Calculated properties

| formula | symmetry | system | theory | result |
|---|---|---|---|---|
| CuZnGaSe3 | #8 | temperature: 600, bands: hse06, carriers: electrons, doping: 19 | strained cells' levels (r²SCAN, without spin-orbit coupling) | electron deformation potential 6.2 eV |
| Sc5Bi4Se | #139 | - | r²SCAN+rVV10 | G-modulus 40 GPa; Young's modulus E 100 GPa |
| D03 Ti3Nb | - | - | r²SCAN | formation energy 0.06 eV/atom |
| CoGe2 | #225 | - | r²SCAN | G-modulus 41 GPa; Young's modulus E 112 GPa |